Simulation summary

strontium molybdenum oxide Sr3MoO6 (R-3, rhombohedral) | DFT (r2SCAN) | net magnetic moment μ 0.00 μ_B/atom
TiTa4N5 (I4/m) | DFT (r2SCAN) | calculated energy gap 0.00 eV